Computed values

hydroxylated α-cristobalite SiO$_2$(101) (4.9 OH/nm², single silanols), etch step (*O)3SiBr + HF(g) + H2O(g) → (*O)2SiBrF + *OH + H2O(g) (HF breaking the Si-O back bond, with H2O as the proton's relay), 1.63 nm² cell
functional: r²SCAN+rVV10
remark: not checked against measurements
total binding energy of the two coadsorbed reactants relative to the free molecules and surface (negative if bound): -1.40 eV
ΣE(isolated products) − ΣE(isolated reactants): 0.58 eV
reaction energy E$_{rxn}$ (separated reactants to separated products, best of the sites sampled): -0.45 eV
reaction energy ΔE$_r$ (free reactants to adsorbed products, desorption excluded): -0.17 eV

dimer-reconstructed Si(100)-(2×1) surface with each dimer atom capped by one H, etch step (*Si)2(*SiH)SiF + HF(g) + NH3(g) → (*Si)(*SiH)SiF2 + *SiH + NH3(g) (HF breaking the Si-Si back bond, with NH3 as the proton's relay), 1.18 nm² cell
functional: RPBE//r²SCAN+rVV10
remark: not checked against measurements
total binding energy of the two co-adsorbed molecules before reaction (negative if bound): -0.14 eV
energy change of reaction, separated reactants to products after desorption: -0.33 eV
energy of the adsorbed products relative to the separated reactants, before desorption: -0.13 eV
product desorption energy: -0.20 eV